{"formula": "O vacancy with 2 N in place of 2 O beside it near the interface of amorphous Al2O3 on bixbyite In2O3(001)", "case": "in the bixbyite In₂O₃ region, d = 0.0 Å from interface 1", "xc": "DFT (r2SCAN)", "remark": "one site in one model; one charge is only metastable; the defect moves or rebonds away from this site; includes a wider rearrangement of the stack; the same calculation in HSE06 missed its lab check", "transition level above valence band of bixbyite In2O3 (+3/0) [eV]": 2.11, "transition level above valence band of bixbyite In2O3 (+2/+1) [eV]": 3.05}